Al in Fm3̄m, free-standing 1.58 nm diameter [111] nanowire, 85 atoms per unit cell, T = 300 K, transport along the wire axis
functional: RPBE on rescaled r2SCAN geometries
remark: not checked against measurements
ballistic conductance for a Fermi level shift of -0.2 eV: 21.1 G₀
ballistic conductance for a Fermi level shift of -0.1 eV: 22.6 G₀
ballistic conductance for a Fermi level shift of +0.1 eV: 19.7 G₀
ballistic conductance for a Fermi level shift of +0.2 eV: 19.6 G₀

CuAl₂ in I4/mcm, free-standing 1.91 nm diameter [001] nanowire, periodic Al₆₄Cu₃₂ cell of 96 atoms, current parallel to the wire, at 300 K
functional: PBEsol on rescaled r2SCAN geometries
remark: not checked against measurements; the k-mesh may miscount a channel
ballistic conductance for a Fermi level shift of -0.2 eV: 20.5 G₀
ballistic conductance for a Fermi level shift of -0.1 eV: 23.7 G₀
ballistic conductance for a Fermi level shift of +0.1 eV: 27.5 G₀
ballistic conductance for a Fermi level shift of +0.2 eV: 27.3 G₀

PtAl in P2₁3, free-standing 0.87 nm diameter [100] nanowire, periodic Al₁₀Pt₁₀ cell of 20 atoms, current parallel to the wire, at 300 K
functional: PBEsol + non-self-consistent spin-orbit coupling on rescaled r2SCAN geometries
remark: not checked against measurements
Sharvin conductance: 2.15 G₀
ballistic conductance per unit cross-sectional area: 0.281 ×10¹⁵ S/m²
bulk-normalized ballistic conductance per area: 1.42
relative conductivity σ/σ_bulk (constant-τ approximation, same τ for both): 0.692

TiSi in Pnma, free-standing 0.56 nm diameter [010] nanowire, periodic Ti₃Si₃ cell of 6 atoms, current parallel to the wire, at 300 K
functional: RPBE on rescaled r2SCAN geometries
remark: not checked against measurements
Sharvin conductance: 1.41 G₀
ballistic conductance per unit cross-sectional area: 0.440 ×10¹⁵ S/m²
bulk-normalized ballistic conductance per area: 1.74
relative conductivity σ/σ_bulk (constant-τ approximation, same τ for both): 1.17
percentage of ballistic conductance carried by majority-spin electrons: 6.0 %

CoAl in Pm3̄m, free-standing 0.78 nm diameter [100] nanowire, periodic Al₆Co₆ cell of 12 atoms, current parallel to the wire, at 300 K
functional: RPBE on rescaled PBEsol geometries
remark: not checked against measurements
Sharvin conductance: 6.93 G₀
ballistic conductance per unit cross-sectional area: 1.08 ×10¹⁵ S/m²
bulk-normalized ballistic conductance per area: 2.32
relative conductivity σ/σ_bulk (constant-τ approximation, same τ for both): 1.80

TaN in P6̄m2, free-standing 0.57 nm diameter [10-10] nanowire, periodic Ta₆N₆ cell of 12 atoms, current parallel to the wire, at 300 K
functional: PBEsol on rescaled r2SCAN geometries
remark: not checked against measurements; gapped, so only thermal carriers conduct and the value is very unsure; run without spin, though it may be magnetic
Sharvin conductance: 0.0341 G₀
ballistic conductance per unit cross-sectional area: 0.0105 ×10¹⁵ S/m²
bulk-normalized ballistic conductance per area: 0.227
relative conductivity σ/σ_bulk (constant-τ approximation, same τ for both): 0.0574

WC in P6̄m2, free-standing 0.87 nm diameter [0001] nanowire, periodic W₈C₈ cell of 16 atoms, current parallel to the wire, at 300 K
functional: RPBE on rescaled r2SCAN geometries
remark: not checked against measurements
Sharvin conductance: 6.35 G₀
ballistic conductance per unit cross-sectional area: 0.824 ×10¹⁵ S/m²
bulk-normalized ballistic conductance per area: 3.60
relative conductivity σ/σ_bulk (constant-τ approximation, same τ for both): 2.63
percentage of ballistic conductance carried by majority-spin electrons: 48 %

Ni₂Si in Pnma, free-standing 0.48 nm diameter [001] nanowire, periodic Ni₈Si₄ cell of 12 atoms, current parallel to the wire, at 300 K
functional: DFT-r2SCAN
remark: not checked against measurements; magnetic here, unlike the bulk, perhaps spuriously; functionals differ widely on its moments; its moments gain little, and may vanish with more k-points
ballistic conductance for a Fermi level shift of -0.2 eV: 2.96 G₀
ballistic conductance for a Fermi level shift of -0.1 eV: 2.23 G₀
ballistic conductance for a Fermi level shift of +0.1 eV: 1.90 G₀
ballistic conductance for a Fermi level shift of +0.2 eV: 1.81 G₀